Simulation summary

When orthorhombic Na₅WSbSe₈ in Fdd2 is calculated with PET-MAD corrected by r2SCAN+rVV10, by classical dynamics, the activation energy of Na's diffusion with 2% of its sites empty, in dynamics under a potential corrected by DFT is 0.23 eV, the log10 of Na's tracer diffusion coefficient (or its upper limit) at 600 K with 2% of its sites empty, in dynamics under a potential corrected by DFT is -5.35 cm²/s and the log ionic conductivity of Na (or its upper limit) at 600 K with 2% of its sites empty is -0.36 log₁₀ of S/cm. We ran PET-MAD corrected by r2SCAN, by classical dynamics on orthorhombic Na₂O₂ in Cmce (element: Na, temperature: 600, vacancies: 2) (remark: the mean slope of a curved Arrhenius plot) and found that its activation energy of Na's diffusion with 2% of its sites empty, in dynamics under a potential corrected by DFT is 0.76 eV.